1. Ir2CuAl4 [R-3m, #166]: PET-OMAD-S (machine-learned potential) E_f -0.66 eV per atom
2. Ca2Cu3Sn [R-3m, #166], constrained to the Ca2Pt3Sn lattice: r²SCAN (ρλ)_c 11.76 10⁻¹⁶ Ω m²